Simulation summary

At the DFT (r2SCAN) level, orthorhombic Cs₂CuPdO₄ (Amm2) shows an electron DOS mass mde of 10 m₀, an effective density of states for electrons at T = 300 K of 8.1e+20 cm⁻³, an energy of the next same-spin conduction band above the lowest conduction band of 0.01 eV, a valence-band hole effective mass of 20 m₀, a density of states effective mass of holes of 8.2 m₀ and an effective density of states in the valence band at 300 K of 5.9e+20 cm⁻³.
At the r2SCAN+U level, Cs2KCeCl6 (Fm-3m) shows an electron DOS mass mde of 25 m₀, an effective density of states for electrons at T = 300 K of 3.1e+21 cm⁻³, an energy of the next same-spin conduction band above the lowest conduction band of 0.00 eV, an E_CBM(opposite spin) − E_CBM of 0.83 eV, a density of states effective mass of holes of 22 m₀ and an effective density of states in the valence band at 300 K of 2.6e+21 cm⁻³.
At the DFT (r2SCAN) level, monoclinic Ac₂(CN₂)S₂ (C2/m) shows an electron DOS mass mde of 3.5 m₀, an effective density of states for electrons at T = 300 K of 1.6e+20 cm⁻³, a spacing of the two lowest CBs of 0.63 eV, a valence-band hole effective mass of 1.3 m₀, a density of states effective mass of holes of 3.0 m₀ and an effective density of states in the valence band at 300 K of 1.3e+20 cm⁻³.
At the DFT (r2SCAN) level, CsPm3F10 (Fm-3m) shows an electron DOS mass mde of 1.6 m₀, an effective density of states for electrons at T = 300 K of 4.9e+19 cm⁻³, a spacing of the two lowest CBs of 0.78 eV, a valence-band hole effective mass of 37 m₀, a density of states effective mass of holes of 27 m₀ and an effective density of states in the valence band at 300 K of 3.5e+21 cm⁻³.